First-principles data

transition-state theory on HSE06-D3(BJ)//r²SCAN+rVV10 with a CCSD(T) cluster correction gives the reaction O-SiH3* + AcOH → O-SiH2(OAc)* + H2 (co-reactant's ligand exchange; following O-H* + SiH3(NiPr2) → O-SiH3* + HNiPr2; the grafted Si is bonded to one O of the surface) on OH-terminated α-cristobalite SiO2(101) with 4.9 OH nm⁻² as single silanols (cell area 1.63 nm²) (remark: r2SCAN+rVV10 missed its lab check on barriers) a log_10 k(300 °C) for barrier crossing by the adsorbed reactant (k in s⁻¹) of -0.1 and a log_10 k(400 °C) for barrier crossing by the adsorbed reactant (k in s⁻¹) of 1.6.
transition-state theory on ωB97M-V//r²SCAN+rVV10 gives the etch step (*Ge)3GeBr + H2O(g) + H2O(g) → (*Ge)3Ge(OH) + HBr(g) + H2O(g) (H2O replacing Br, with a second H2O as the proton's relay) on Ge(111) with one Br bonded to every outermost Ge atom (1.25 nm² supercell) (remark: r2SCAN+rVV10 missed its lab check on barriers; a higher saddle may lie on the way) a base-10 logarithm of the forward rate constant in s⁻¹ at 25 °C, with the adsorbed state as the initial state of -14.5, a base-10 logarithm of the forward rate constant in s⁻¹ at 250 °C, with the adsorbed state as the initial state of -4.8 and a base-10 logarithm of the forward rate constant in s⁻¹ at 600 °C, with the adsorbed state as the initial state of 0.2.